DFT results

Ga3BP4 (space group R3m); MACE-MPA-0 (machine-learned potential); bulk modulus: 87 GPa